Simulation summary

HSE run on Hf5Zn intermetallic (P-62m) finished: lowest zone-center optical phonon frequency (negative if imaginary) = 53.15 1/cm
HSE run on zirconium tantalum molybdenum germanide ZrTaMo2Ge2 (P4mm) (remark: without LO-TO splitting) finished: highest optical phonon frequency at Γ = 279 1/cm
PBEsol+SOC run on InAl2SbAs2 (Immm) (remark: doubtful: it includes the strain energy of another functional's geometry) finished: heat of formation = -0.07 eV/atom
MS-PBEl run on Ta2NbGa2 intermetallic (P4/mbm) finished: DOS within ~0.2 eV of EF = 0.332 states/eV per atom